* O vacancy with added N near the interface of orthorhombic HfO2(100) on amorphous SiO2, 0.3 Å from interface 1, on the orthorhombic HfO2 side: HISS (remark: one site in one model; not checked against measurements) Eb(N) at constant q = 0 (vs. free N atom, Eb > 0 means bound) 5.23 eV, Eb(N) at constant q = -1 (vs. free N atom, Eb > 0 means bound) 8.09 eV, binding energy (positive if bound) relative to a free N atom (Fermi level at the CBM of orthorhombic HfO2) 7.05 eV
* TiN [Fm-3m], cleavage through a sheet of Cl on N sites in the (100) plane, 2.79 Cl per nm² or 1 per 4 primitive cells of the plane, neutral cell, cut between atomic planes 2.12 Å apart, with Ti and N outermost on both sides: RPBE on rescaled r2SCAN geometries (remark: not checked against measurements) relaxed ΔW_sep per Cl atom (bulk-to-surface E_seg, negative if embrittling) -4.36 eV, relative change in relaxed work of separation with respect to the pure crystal -93.6 %, relaxed work of separation W_sep (both surfaces combined) 0.131 J m⁻²
* hexagonal TaB2 [P6/mmm, hexagonal], Zr diffusion by exchange with a vacancy, occupying the Ta lattice site, associated with a missing Ta atom: optB86b-vdW on r2SCAN geometries (remark: the same calculation in r2SCAN missed its lab check) activation energy for diffusion with a frozen-in vacancy concentration 6.25 eV
* bare cubic TaN(100), distorted, surface N atom (bonded to 2 Ta, and to P of the adsorbate; 0.9 Å above the adsorbate-free surface's top heavy atom) beside reacted PCl3 (split into P (on N and Ta) and 3 × Cl (on Ta)), coverage 0.65 per nm²: PBEsol ΔSCF on r2SCAN+rVV10 geometries (remark: its lab check passed, but had no case like this; the thin slab distorts; the surface is metastable, as it has a lower form; the slab is probably too thin, so it may be 0.4 eV off; other products may be lower) N 1s core-level binding energy relative to EF (calibrated against one experimental peak) 397.07 eV, binding energy offset of the nitrogen 1s photoemission peak from the substrate's own peak -1.56 eV
* amorphous gallium zinc oxide with an atomic Ga:Zn ratio of 5:1, Ga atom (bonded to 5 O; 2.38 Å from the defect) at interstitial H (charge +1; as a hydroxyl; nearest metals Ga at 2.4 Å, Ga at 2.4 Å, Ga at 2.6 Å, Zn at 2.7 Å and Zn at 3.1 Å): r2SCAN meta-GGA (remark: not checked against measurements; a learned potential made the glass; without the cell's charged background, about 0.2 eV higher per unit of positive charge; with the core hole its sign may differ) initial-state Ga 1s core-level binding energy shift relative to the Ga average in the defect-free film -0.23 eV, Ga 1s binding energy shift without final-state effects, relative to the same atom in the absence of the defect -0.08 eV
* a-InGaZnO4 (cooling rate 3 K/ps), O atom (neighbours Ga at 1.83 Å (which has 4 O), Zn at 1.98 Å (5 O), Zn at 2.02 Å (4 O), In at 2.24 Å (6 O); 2.24 Å from the defect) at an O vacancy (charge +2; the missing O was bonded to 2 Ga and 2 Zn; nearest metals Ga at 2.1 Å, Zn at 2.2 Å, Zn at 2.3 Å, Ga at 2.4 Å and In at 3.4 Å): r2SCAN ΔSCF (remark: not checked against measurements; a learned potential made the glass; without the cell's charged background, about 0.2 eV higher per unit of positive charge) core-electron binding energy shift ΔCEBE of O 1s from the O mean in the defect-free film 0.01 eV
* amorphous gallium zinc oxide with an atomic Ga:Zn ratio of 1:1, O atom (bonded to 2 Ga and 1 Zn; 3.03 Å from the defect) at an O vacancy (charge +2; the missing O was bonded to 3 Ga; nearest metals Ga at 1.8 Å, Ga at 2.2 Å, Ga at 2.5 Å, Zn at 2.9 Å and Zn at 3.8 Å): r2SCAN meta-GGA (remark: such values missed their lab check; a learned potential made the glass; includes a lasting rearrangement of the glass) ¹⁷O quadrupole coupling constant (C_Q) -4.71 MHz, electric-field-gradient (EFG) asymmetry η 0.88
* cubic TaC [Fm-3m, cubic], substitutional Hf impurity at the Ta site, chemical-potential range limited by precipitation of the pure elements or by vacancies forming spontaneously, without other compounds as competing phases: PBEsol on r2SCAN geometries (remark: not checked against measurements) dissolution energy of Hf from bulk Hf (Ta-rich) -1.80 eV, dissolution energy of Hf from bulk Hf (C-rich) -2.23 eV
* host Al-O bond close to the interface of an amorphous Al2O3 film on amorphous SiO2, 0.1 Å into the amorphous Al2O3 from interface 2, total charge 0, reaction: Al-O + H2 → Al-H + H-O: RPBE (remark: one path at one site in one model; the bonds that change differ from those named; more than one step, with one saddle converged; not checked against measurements) transition-state energy, ETS, with the bare neutral site and H2 in the gas phase as the energy zero 2.42 eV
* single Ir adatom at a close-packed step of Nb(110): transition-state theory on PBEsol (remark: the same calculation in r2SCAN+rVV10 missed its lab check on barriers; the adatom is metastable, as it's lower once it enters or rearranges the surface) rate constant k(25 °C) per path for terrace hops 260 s⁻¹, rate constant k(100 °C) per path for terrace hops 22000 s⁻¹, rate constant k(250 °C) per path for terrace hops 3.6e+06 s⁻¹, rate constant k(400 °C) per path for terrace hops 6.1e+07 s⁻¹
* initially clean ZrN(100) after adsorption of 14.3 O atoms per nm², removal of one surface atom as NO(g), surface area of 0.84 nm² per cell: r2SCAN+rVV10 (remark: not checked against measurements; a rebuilt layer, which a real surface needn't reach; an upper bound; the slab may be too thin) lowest removal energy found among the sites, with any ligands supplied by the surface 7.16 eV
* bixbyite Y2O3, defect pair of a substitutional Ca impurity at the Y site and an interstitial H atom, lowest-energy configuration for each charge state: r2SCAN meta-GGA (remark: not checked against measurements) P_min (q = 0), lowest principal value of the elastic dipole tensor Pij (P > 0 for expansion) 1.6 eV, middle principal value of the elastic dipole tensor Pij at q = 0 (positive = expands the crystal) 3.5 eV, maximum eigenvalue of the elastic dipole tensor Pij for q = 0 (positive = expansive) 6.0 eV
* regular N atom near the interface of nitrided SiO2 on the polar faces of 4H-SiC, 1.2 Å into the amorphous SiO2 from interface 1, the Si face, (0001), of 4H-SiC against nitrided SiO2, total charge +1, reaction: H in a bond of the channel → H on the interface's N: HISS (remark: one path at one site in one model; not checked against measurements) forward reaction barrier 0.53 eV, activation energy for the reverse reaction, Ea,r 2.41 eV, energy of the final state relative to the initial state -1.88 eV
* Ni/o-Hf0.5Zr0.5O2/Ni stack in short circuit ((001)-oriented Pca2_1 film, (110)-oriented metal), 8 cation layers thick, ordered alloy, fcc Ni strained to match the film, abrupt interfaces, single domain, polarization relative to cubic fluorite: r2SCAN+rVV10 (remark: not checked against measurements) electric field across the film thickness (negative when opposing the polarisation) 5.4 MV/cm
* bilayer of a-Al2O3 on top of a-In3GaZn2O8, O atom (bonded to 3 Al at 1.76 to 1.90 Å; 3.4 Å from the defect's centre; 3.4 Å into the amorphous Al2O3 from the interface) at an O vacancy (charge 0; 2.1 Å into the amorphous Al2O3 from the interface) in a stack: r2SCAN ΔSCF on HSE06 geometries (remark: atoms' shifts narrowly missed their lab check; one small model of the interface) core-level shift (CLS) of O 1s from its mean binding energy inside the pristine (defect-free) amorphous Al2O3 -0.60 eV
* amorphous In-Ga-Zn oxide (In:Ga:Zn = 1:4:1), In atom (bonded to 6 O; 3.10 Å from the defect) at interstitial H (charge -1; as a hydroxyl; nearest metals Ga at 2.3 Å, Ga at 2.5 Å, Ga at 2.5 Å, Ga at 2.6 Å and Ga at 2.7 Å): r2SCAN meta-GGA (remark: such values missed their lab check, which had only other elements; a learned potential made the glass; it may ionize in a larger cell; metals trap two of the electrons, and in HSE06 such forms are almost never as stable as charge +1) ¹¹⁵In C_Q -84 MHz, electric-field-gradient (EFG) asymmetry η 0.87